Simulation summary

TbWB4 [Pbam] was studied in HSE (remark: 4f levels left out), where its calculated bandgap energy equals 0.37 eV.
Within HSE, Ba2 Se3 Y1 [C2/m] is found to have a calculated bandgap energy of 0.00 eV.
F6 Mn1 Tl2 [Fm-3m] was studied in HSE, where its calculated bandgap energy equals 3.78 eV.
N4 Pt1 Sr8 [R-3m] was studied in HSE, where its calculated bandgap energy equals 0.00 eV.
Within HSE, GaTiVO6 [P42nm] is found to have a calculated bandgap energy of 2.41 eV.
Within HSE, C10H12CdN10O4S2 [P21/c] is found to have a calculated bandgap energy of 5.02 eV.
Br6 Cr1 Na2 Sn1 [P1] was studied in HSE, where its calculated bandgap energy equals 2.29 eV.
NaCaMnBr5 [C2/c] was studied in HSE, where its calculated bandgap energy equals 4.97 eV.